Formula, Space group, Theory, Computed energy band gap [eV]
Ag₂BrI, P6₃mc, PBE0@PBE, 2.89